| Compound | Symmetry | Case | Functional | Result |
|---|---|---|---|---|
| Hf3Zr5N8 | P3m1 | - | r²SCAN+SOC | density of states N(E) averaged over approximately E$_F$ ± 0.4 eV 0.251 states/eV per atom |
| Al4 Co1 Ir2 Ni1 | P4/mmm | neutral Al antisite on the Ni site, 32-atom cell | HISS | density of states N(E) averaged over approximately E$_F$ ± 0.4 eV 0.199 states/eV per atom; degree of spin polarisation around E$_F$ 30.26 %; net spin magnetization integrated over the cell 4.157 μB; largest single-site spin moment (m$_{max}$) 1.514 μB |
| Ta3B4 | Immm | In substituting for Ta (7-fold site), 16.7% In | mBEEF | density of states N(E) averaged over approximately E$_F$ ± 0.4 eV 0.227 states/eV per atom |
| As1 Au1 Pd5 | P4/mmm | neutral vacancy on the As sublattice, 28-atom cell | r²SCAN+SOC | density of states N(E) averaged over approximately E$_F$ ± 0.4 eV 0.697 states/eV per atom |